First-principles data

| formula | case | functional | remark | result |
|---|---|---|---|---|
| the gas-phase dissociation Ru(CNMe) → Ru + CNMe | CNMe: methyl isocyanide | ωB97M-V//ωB97X-D3(BJ) | not checked against measurements; an atom's spin-orbit lowering may be too small | bond strength (BDE, 0 K) 1.74 eV |
| Ti(NH2)F3* → Ti(HF)(NH)F2* on N/Ti-terminated TiN(100) | - | r2SCAN+rVV10//rev-vdW-DF2 | the same calculation in rev-vdW-DF2 missed its lab check | activation energy from the adsorbed reactant 3.01 eV |
| fluorinated β-Ga2O3 (010) surface with an F coverage of 11.6 nm⁻² | reaction Ga* + F* + H2(g) → GaH* + HF(g) at a top Ga atom (originally bonded to 3 F and 2 O), surface unit cell of 1.37 nm² | r2SCAN+rVV10 | not checked against measurements; a state may be metastable; the surface is metastable, as it has a lower form | ligand uptake energy (negative = exothermic) 0.90 eV |
| a free-standing (001) film of 6 cation layers cut from monoclinic (P21/c) HfO2 | with 2 × (O added as a peroxide) on each face per 26 Å² cell | HSE06 on r2SCAN+rVV10 geometries | not checked against measurements; the k-mesh can miss a band edge | two-surface average ionization energy (IE) 8.59 eV; electron affinity χ (two-surface average) 3.86 eV; theoretical VBM–CBM gap (counting any surface states) 4.7 eV |
| α-cristobalite SiO2(101) surface with 4.9 single silanol groups per nm² | band of the antisymmetric deformation of CH3 bonded to C (4 modes per cell) at the reacting site after the step O-H* + Hf(MeCp)2Me(OMe) → O-Hf(MeCp)2(OMe)* + CH4, 1.6 nm² supercell | rev-vdW-DF2 | not checked against measurements; the product may have lower forms | IR intensity per cell with the field normal to the surface 6.4 km/mol |
| a-InGaZnO (In:Ga:Zn = 2:3:1) | Ga atom (bonded to 5 O; 3.50 Å from the defect) at an O vacancy (charge +2; the missing O was bonded to 2 Ga and 1 Zn; nearest metals Zn at 1.6 Å, Ga at 2.4 Å, Ga at 2.7 Å, Zn at 3.5 Å and Ga at 3.5 Å) | r2SCAN | not checked against measurements; a learned potential made the glass; without the cell's charged background, about 0.2 eV higher per unit of positive charge; with the core hole its sign may differ | ΔEB(Ga 1s, initial state) with respect to the pristine-film Ga average 0.09 eV; Ga 1s BE shift (initial state only, same atom, defective minus pristine) 0.10 eV |
| a-InGaZnO (In:Ga:Zn = 4:2:3) | O atom (of a hydroxyl; neighbours Zn at 2.02 Å (which has 4 O), Zn at 2.05 Å (4 O), In at 2.30 Å (6 O); H at 0.993 Å; 0.99 Å from the defect) at interstitial H (charge +1; as a hydroxyl; nearest metals Zn at 2.3 Å, Zn at 2.4 Å, In at 2.7 Å, In at 2.8 Å and Ga at 2.9 Å) | HSE06 on r2SCAN geometries | such values missed their lab check; a learned potential made the glass; the structure isn't a minimum in HSE06; includes a lasting rearrangement of the glass | oxygen-17 quadrupolar coupling C_Q -3.87 MHz; electric field gradient asymmetry parameter 0.56 |
| the aqueous oxidation of the Ge-H bond of Ge(OH)3-H by peracetic acid | 3 further explicit waters, etchant at 1 mol/L, multistep oxidation | ωB97M-V/SMD//B3LYP-D4 | this method missed its lab check; the change with temperature is unreliable; B3LYP-D4 and ωB97M-V disagree, so the saddle may be misplaced; probably too high, as this functional overestimates saddles with a long O-O bond; ωB97M-V's barriers for Ge and SiGe are far above those from measured etch rates | effective activation Gibbs energy at 80 °C (maximum rise above the lowest preceding minimum, reactants included) 146.6 kJ/mol; per-bond log10 TST rate (rate in s⁻¹) for 1 M etchant at T = 80 °C -8.8 |
| bridged organosilica glass (SiCOH) with 25% CH2 and 75% O bridges (simulated as Si32C16O48H32) | one Cl2 molecule, transition-state geometry, one cell's bottleneck, ring composition 8 Si, 1 C, 7 O, center 1.45 Å from the nearest unperturbed host atom, shortest guest–host distance 2.40 Å (Cl–H) | r2SCAN+rVV10 | the glass is a bond-switching model; for the intact gas, which may also react with the glass | ω_harm of the guest (highest mode, fixed host) 550 cm^-1; 2nd highest harmonic frequency of the guest (host atoms fixed) 180 cm^-1; 3rd highest harmonic frequency of the guest (host atoms fixed) 170 cm^-1; 4th largest harmonic wavenumber of the guest species with the host immobilized 160 cm^-1; 5th largest harmonic wavenumber of the guest species with the host immobilized 120 cm^-1 |
| AlMe3 adsorbed on bare 4H-SiC(11-20) | adsorbed as the whole molecule, 0.93 per square nanometre | r2SCAN+rVV10 | this method missed its lab check | Ead with ½ E(Al2Me6) as the gas-phase reference -2.75 eV |
| β-silicon nitride | V_N-Si_N associate, at N sites with 3 Si neighbors (average 1.73 Å) and 3 Si neighbors (average 1.74 Å), spin moment 1 μB in the +1 charge state and 0 μB in the 0 charge state, with the +1 charge state in a metastable structure | r2SCAN | such energies were too low in their lab check | vertical emission energy for radiative electron capture at charge state +1 3.14 eV; E_abs for electron photoemission to the conduction band from q = 0 (vertical) 4.78 eV; vertical emission energy for radiative capture of a hole by the defect in charge state 0 0.21 eV; vertical optical ionization energy, hole to the valence band, initial charge state +1 1.85 eV |
| Cu2O(100) surface bearing 5.6 bridging OH groups per nm², representing the native oxide of copper | reaction HfCp(NMe2)3 → Hf(C5H5)(NMe2)2* + NMe2* (with further changes of bonds; HfCp(NMe2)3 = (cyclopentadienyl)tris(dimethylamido)hafnium), supercell area 1.43 nm², p_gas = 10 Pa | transition-state theory on optB88-vdW//r2SCAN+rVV10 | r2SCAN+rVV10 missed its lab check on sticking probabilities; a lower path may exist; with estimated vibrations | log k (base 10, k in s⁻¹) for the surface reaction from the adsorbed state at 250 °C 4.7 |